With HSE06, we obtain for an Ir dopant on a Ga site (Ir_Ga) in a-InGaZnO₄ (avg. over sites) (remark: this method failed its lab check; a learned potential made the glass; often metastable) a transition level above valence band (0/-1) of 3.36 eV, a transition level below conduction band (0/-1) of -0.69 eV, a transition level above valence band (-1/-2) of 3.30 eV, a transition level below conduction band (-1/-2) of -0.62 eV, a transition level above valence band (0/-2) of 3.35 eV and a transition level below conduction band (0/-2) of -0.66 eV.
Calculations on a Co dopant on an Y site (Co_Y) in a-Y₂O₃ (avg. over sites) with r2SCAN (remark: the same calculation in HSE06 failed its lab check; a learned potential made the glass) yield a transition level above valence band (+1/0) of 0.49 eV, a transition level above valence band (0/-1) of 1.48 eV and a transition level above valence band (-1/-2) of 3.12 eV.
Calculations on interstitial Ru (Ruᵢ) in a-ZrO₂ (avg. over sites) with HSE06 (remark: this method failed its lab check; a learned potential made the glass) yield a transition level above valence band (+1/0) of 3.54 eV, a transition level below conduction band (+1/0) of 1.67 eV, a transition level above valence band (+2/0) of 3.46 eV and a transition level below conduction band (+2/0) of 1.75 eV.
With r2SCAN, we obtain for a C dopant on an O site (C_O) in a-TeO₂ (avg. over sites) (remark: the same calculation in HSE06 failed its lab check; a learned potential made the glass) a transition level above valence band (+2/+1) of 1.99 eV, a transition level above valence band (+1/0) of 1.12 eV, a transition level above valence band (0/-1) of 2.22 eV, a transition level above valence band (-1/-2) of 1.63 eV, a transition level above valence band (+2/0) of 1.53 eV and a transition level above valence band (0/-2) of 1.95 eV.
With r2SCAN, we obtain for a Nb dopant on an Al site (Nb_Al) in a-Zr₂Al₂O₇ (avg. over sites) (remark: the same calculation in HSE06 failed its lab check; a learned potential made the glass) a transition level above valence band (+2/+1) of 2.61 eV, a transition level above valence band (+1/0) of 3.30 eV, a transition level above valence band (0/-1) of 3.62 eV and a transition level above valence band (+1/-1) of 3.46 eV.
With r2SCAN, we obtain for a Co dopant on a Si site (Co_Si) in a-Si₄N₂O₅ (avg. over sites) (remark: the same calculation in HSE06 failed its lab check in oxides; a learned potential made the glass) a transition level above valence band (+1/0) of -0.29 eV, a transition level above valence band (0/-1) of 0.79 eV and a transition level above valence band (-1/-2) of 2.89 eV.
With HSE06, we obtain for an Y dopant on an Al site (Y_Al) in a-Al₂O₃ (avg. over sites) (remark: this method failed its lab check; a learned potential made the glass) a transition level above valence band (+1/0) of 0.69 eV and a transition level below conduction band (+1/0) of 4.77 eV.
Calculations on Zr on Nb's site in amorphous Nb2O5 (mean over sites) with HSE06 (remark: this method failed its lab check; a learned potential made the glass) yield a transition level above valence band (0/-1) of 1.09 eV and a transition level below conduction band (0/-1) of 3.22 eV.